First-principles data

Task: estimate the PET-OMat-S (machine-learned potential) result for SnGeTe2 (P4/mmm) (+3% biaxial strain in the (001) plane).
Answer: energy relative to the unstrained cell 18.16 meV/atom and mean in-plane stress, positive in tension 2.997 GPa